First-principles data

1. ordered Ga0.5Al0.5N [P4/nmm], +0.8% (001) biaxial strain: sX-LDA calculated direct band gap 3.065 eV